{"formula": "amorphous Ga-Zn-O with Ga:Zn = 1:1", "case": "H atom (neighbours Ga at 1.55 Å (which has 3 O); nearest O at 2.54 and 2.73 Å) at an O vacancy holding one H (charge 0; as H on metal; the missing O was bonded to 2 Ga and 1 Zn; nearest metals Ga at 1.8 Å, Ga at 1.8 Å, Ga at 3.5 Å, Zn at 3.6 Å and Zn at 3.6 Å)", "xc": "r2SCAN", "remark": "not checked against measurements; a learned potential made the glass; this form is never the stable one in HSE06", "¹H Fermi contact hyperfine coupling [MHz]": 136, "A_min(¹H) (hyperfine principal value of smallest magnitude) [MHz]": 130, "¹H HFCC (intermediate-magnitude principal component) [MHz]": 132, "principal value of A(¹H) with the largest magnitude [MHz]": 147}
{"formula": "amorphous In-Ga-Zn-O (In:Ga:Zn = 1:4:1)", "case": "O atom (bonded to 3 Ga; 3.14 Å from the defect) at interstitial H (charge -1; as H on metal; nearest metals Zn at 1.8 Å, In at 1.9 Å, Ga at 2.9 Å, Zn at 2.9 Å and In at 3.1 Å)", "xc": "r2SCAN", "remark": "not checked against measurements; a learned potential made the glass; usually not the lowest form at this charge; without the cell's charged background, about 0.2 eV higher per unit of positive charge; with the core hole its sign may differ", "ΔE_B(O 1s, initial state) with respect to the pristine-film O average [eV]": 0.01, "initial-state oxygen 1s core-electron binding energy minus that of the same atom without the defect [eV]": 0.13}
{"formula": "3C-SiC", "sg": "F-43m", "case": "Zr migration by the interstitial mechanism, path: the lowest for long-range travel, charge +2", "xc": "r2SCAN", "remark": "a change of spin could lower the barrier; a rival form or path lies close; a doubtful electronic state; not checked against measurements", "migration volume (positive if pressure raises the barrier) [Å3]": 2.9, "minimum ∂E_m/∂ε_biax over orientations, (001) plane, tensile strain positive [meV/%]": -67, "dE_m/dε for in-plane biaxial strain, (001) plane (ε > 0 in tension, max. over orientations) [meV/%]": -41, "smallest signed change in migration barrier per unit tensile strain over all orientations, uniaxial stress along [110] [meV/%]": -85, "largest (most positive) strain coefficient of the migration energy among orientations, under uniaxial tension along [110] [meV/%]": 42}
{"formula": "I/Rh(111) with 5.4 I atoms nm⁻² adsorbed on the originally clean surface", "case": "reaction 1/2 I2(g) → I(surface), in-plane supercell area: 0.75 nm2", "xc": "RPBE//r2SCAN+rVV10", "remark": "r2SCAN+rVV10 missed its lab check; r2SCAN+rVV10's magnetism here may be an artefact", "mean ΔE_rxn from zero up to this coverage [eV]": -1.46, "mean reaction energy between 4.0 nm⁻² and this coverage [eV]": -1.23}
{"formula": "amorphous Ga-Zn-O with Ga:Zn = 2:1", "case": "Ga atom (bonded to 4 O at 1.83 to 1.86 Å), pristine, quenched model 8", "xc": "r2SCAN with semicore states", "remark": "such values missed their lab check; a learned potential made the glass", "⁷¹Ga QCC (C_Q) [MHz]": 11.3}
{"formula": "reaction Ir(cod)(Cp)* → Ir(Cp)* + cod* on Ir(111) precovered with 1.2 (Cp) per nm²", "case": "1.61 nm² cell, cod: 1,5-cyclooctadiene", "xc": "harmonic transition-state theory on RPBE//rev-vdW-DF2", "remark": "a stray imaginary mode, so a lower structure may lie near; DFT didn't follow the whole path; may be too fast, as any rise to the separated fragments isn't counted", "log10 γ (reaction probability per gas-phase collision with the surface, no blocking by the layer, 300 °C)": -32.3}
{"formula": "second transition state in the aqueous cleavage of the In-N bond of In(NH2)2(NH3)-NHIn(NH2)2(NH3) (a cluster model of InN) by H2O2 (keeping its O-O bond)", "case": "3 further explicit waters, etchant at 1 mol/L, a path on which the metal first binds the new group; at this point: In-N breaks", "xc": "ωB97M-V/SMD//B3LYP-D4", "bond order (Wiberg) of the In–N linkage to the departing fragment": 0.14, "partial charge on the central In from IAO population analysis [e]": 1.44, "leaving-nitrogen IAO charge [e]": -1.02}
{"formula": "polar Pca2₁ HfO₂ containing Sr on 6.25% of cation sites together with compensating O-site vacancies on 3.12% of O sites", "case": "(001)-oriented film at 0% epitaxial strain, biaxial, one Hf₃₀Sr₂O₆₂ special quasirandom structure, uniform switching through the t-phase", "xc": "r2SCAN", "remark": "not checked against measurements; the tetragonal structure is distorted", "ΔE_sw (switching barrier) [meV per formula unit]": 71.9, "energy difference between the reversed and initial states at fixed dopant positions [meV per formula unit]": 64.9, "spontaneous polarization P_s (half the switched charge along c) [μC/cm²]": 39.4}
{"formula": "bixbyite In2O3", "sg": "Ia-3", "case": "Br on O's site, charge +2, spin 1/2, about C1 symmetry, nucleus: In with 6 O at 2.08 to 2.30 Å, 2.3 Å from the atom with the most spin", "xc": "HSE06", "remark": "the isotropic part lacks core polarization", "A(¹¹⁵In) principal value (smallest in magnitude) [MHz]": -204, "principal ¹¹⁵In hyperfine coupling constant of intermediate magnitude [MHz]": -223, "¹¹⁵In hyperfine A-tensor eigenvalue with the largest absolute value [MHz]": -223}
{"formula": "β-Ga2O3", "sg": "C2/m", "case": "Ta on Ga's site, on the Ga site with 6 O neighbours at a mean 2.00 Å, net spin 0 μB at charge +2 and 1 μB at charge +1", "xc": "r2SCAN", "remark": "one charge would lose its carrier to a band; this method missed its lab check", "(2+/+) thermodynamic transition level above the valence band edge [eV]": 3.05, "(2+/+) thermodynamic transition level below the conduction band edge [eV]": -0.03}
{"formula": "short-circuited metal-insulator-metal stack (metal: Mo(110), insulator: wurtzite Al₀.₆₇Sc₀.₃₃N(0001))", "case": "8 cation planes thick, ordered alloy with zigzag chains of the rarer cation, bcc Mo strained to fit the film, abrupt single-domain model, with Pt in place of the metal of the electrode's first plane at its top interface, polarized toward the top interface", "xc": "HSE06 band edges on the r2SCAN+rVV10 line-up", "remark": "this method missed its lab check; an electrode reconstructed", "E_C − E_F at the interface that the polarisation points away from [eV]": 1.37, "n-type SBH (polarization into the interface) [eV]": 1.95, "p-type Schottky barrier with polarisation pointing away from the interface [eV]": 2.90, "Φ_p (P pointing toward the interface) [eV]": 2.32}
{"formula": "hydroxylated α-cristobalite SiO₂(101) (single silanols, 4.9 OH/nm²)", "case": "band of the Si-O stretch of OH bonded to Si (mixed with the bend of OH bonded to Si; motion of the slab's own bonds; the higher in wavenumber of 2 such; 2 modes per cell) at the reacting site before the step O-SiMe3* + AlMe2(OiPr) → O-AlMe(OiPr)* + SiMe4 (earlier: SiMe3(NMe2) binds at O-H and loses NMe2 as HNMe2), slab model with a cell area of 1.6 nm²", "xc": "rev-vdW-DF2", "average length of the stretching bonds [Å]": 1.639}
{"formula": "amorphous In-Ga-O with In:Ga = 2:1", "case": "O atom (bonded to 3 In; 3.72 Å from the defect) at an O vacancy (charge +2; the missing O was bonded to 2 In and 2 Ga; nearest metals Ga at 2.3 Å, Ga at 2.3 Å, In at 2.4 Å, In at 2.4 Å and In at 3.6 Å)", "xc": "r2SCAN", "remark": "such values missed their lab check; a learned potential made the glass", "C_Q (e²qQ/h) of ¹⁷O [MHz]": 4.87, "asymmetry parameter of the nuclear quadrupole interaction": 0.31}
{"formula": "epi-Si₀.₅Ge₀.₅ on (001) Si with no strain relaxation", "case": "Si atom (bonded to 4 Si at 2.34 to 2.43 Å; 2.3 Å from the defect's centre; 2.0 Å into the Si from the interface) at a Si vacancy (charge -1; spin moment 1 μB; 3.4 Å into the Si from the interface) in a stack", "xc": "r2SCAN ΔSCF on HSE06 geometries", "remark": "atoms' shifts narrowly missed their lab check; one small model of the interface; the mean of any spin-split line; atoms move off their sites; the frozen core made Si's shifts 12% too large in test molecules; includes this model's interface dipole", "Si 2p core-level shift (CLS) from the mean binding energy inside the Si₀.₅Ge₀.₅ in the absence of the defect [eV]": -0.36}
{"formula": "dimolybdenum carbide", "sg": "Pbcn", "case": "V_Mo–F complex, vacancy creation plus F insertion beside 3 Mo and 1 C, HF dissociating to supply F and give off H₂, removed Mo at the pure element's chemical potential", "xc": "RPBE on rescaled r2SCAN geometries", "remark": "not checked against measurements", "heat of solution without zero-point correction [eV]": 3.88, "ZPE-corrected solution energy (ZPE from r2SCAN) [eV]": 3.83}
{"formula": "Ta at the Ir/TiN coincidence phase boundary with (111) planes facing each other and N-terminated TiN", "case": "solute coverage 1 atom per 1.02 nm², 16:13 coincidence cell, 13.9° rotation, TiN strained 0.8% and 0.8%", "xc": "RPBE", "remark": "the same calculation in r2SCAN missed its lab check; an idealized interface, with no sites tried inside the TiN", "change in ideal work of separation per segregant atom, Rice-Wang thermodynamic model, segregant on the Ir fracture surface (negative if embrittling) [eV]": 0.27}
{"formula": "Si₂Cl₆* → 2 SiCl₃* over Si-terminated tetragonal MoSi₂(112) bearing 9.7 O atoms/nm²", "case": "periodic surface cell of 1.24 square nanometres", "xc": "RPBE//rev-vdW-DF2", "remark": "the surface itself rearranges; the layer rearranges into a lower form than its reference; counts from the reactant's rearranged layer; the top may be too high, as its layer is in a higher form than the reactant's; the search may have missed a lower arrangement of the layer; may include a further rebuilding of the surface; a lower path may have been missed; only an estimate, as no saddle converged; the reactant is unbound in this method, so this means little", "E_TS − E_IS, with the adsorbed reactant as initial state [eV]": 2.63}
{"formula": "Ga on Si's site near the interface of amorphous SiO2 on amorphous InGaZnO4", "case": "0.3 Å into the amorphous SiO2 from interface 2, at a site bonded to 4 O", "xc": "HISS", "remark": "one site in one model; involves a charge at which the stack's own anions bond to each other; the same calculation in HSE06 missed its lab check", "Hubbard U of the defect level, U_eff, with q = 0 as the middle charge state [eV]": 0.44}
{"formula": "the reaction Ti(N(CH3)2)3Cp(g) + 8 Al(CH3)2Cl(g) + 9/2 H2(g) → Al3Ti(s) + AlCp(g) + 4 Al(CH3)Cl2(g) + 3 HCN(g) + 15 CH4(g)", "xc": "ωB97M(2) with measured sublimation enthalpies and rev-vdW-DF2's formation energy of the solid", "remark": "the same calculation in ωB97M-V missed its lab check", "ΔH_rxn(298 K) [eV]": -2.54}
{"formula": "Co atom dissolved interstitially in amorphous Si₄O₅N₂", "case": "charge q = +1, E_F − E_VBM = E_g/2, mean of the per-cell minimum-energy sites", "xc": "r2SCAN", "remark": "not checked against measurements; a learned potential made the glass", "solution energy relative to bulk Co [eV]": 1.92, "E_sol (ref. free Co atom) [eV]": -2.70}
{"formula": "rutile TiO₂ with 2 Ti replaced by Ga and 1 oxygen vacancy in a supercell of 8 formula units", "case": "lowest-energy config. found, (110) film strained to match IrO₂, s.g. P1, ideal rutile axes a ≤ b", "xc": "LDA", "remark": "not checked against measurements; for one orientation of the dopants; the film keeps a shear from its dopants' order", "lattice parameter along the a axis [Å]": 4.430, "lattice parameter b [Å]": 4.449, "c [Å]": 3.140}
{"formula": "tantalum monocarbide", "sg": "Fm3̄m", "case": "substrate-free layer, 1.11 nm thick, parallel to the (110) plane, 7-layer slab", "xc": "r2SCAN", "relaxed d_1,2 (top layer = 1) [Å]": 1.437, "relaxed d_2,3 (top layer = 1) [Å]": 1.624, "relaxed d_3,4 (top layer = 1) [Å]": 1.589}
{"formula": "a free-standing (010) film of 6 cation layers cut from polar orthorhombic (Pca21) ZrO2", "case": "polar axis c, 2×1 cell, bare, doped with 1 Al for Zr and 1 interstitial H per 54 Å² cell, dopants in the middle layers", "xc": "r2SCAN+rVV10", "remark": "not checked against measurements; the k-mesh can miss a band edge", "ionization energy (IE) on the side with the higher vacuum energy [eV]": 8.09, "E_vac − E_VBM at the surface with the lower E_vac [eV]": 8.00, "χ (face with higher E_vac) [eV]": 4.41, "electron affinity of the surface with the lower vacuum level [eV]": 4.32, "calculated bandgap energy (counting any surface states) [eV]": 3.68}
{"formula": "magnesia", "case": "Re-on-Mg substitution, q = +2, 2S = 3, no scattering by free electrons or holes", "xc": "r2SCAN + T-matrix and Boltzmann transport", "remark": "this method missed its lab check on dopants that give free carriers; the defect's scattering is probably a little low; leaves out scattering by the defect's spin or reorientation", "lattice thermal conductivity κ_L (300 K, 1e17 defects/cm³) [W/m-K]": 53.7, "lattice thermal conductivity at 300 K for a defect concentration of 1 × 10¹⁸ cm⁻³ [W/m-K]": 53.4, "lattice thermal conductivity (LTC) with 1 × 10^19 defects/cm^3 at T = 300 K [W/m-K]": 50.3, "lattice thermal conductivity κ_L (300 K, 1e20 defects/cm³) [W/m-K]": 35.9, "300 K lattice thermal conductivity at a defect density of 1E21 cm-3 [W/m-K]": 13.4}